Calculated properties

crystal, symmetry, functional, ρλ product along [001] [10⁻¹⁶ Ω m²]
LaPtIrGe2, I-4m2, r2SCAN, 15.94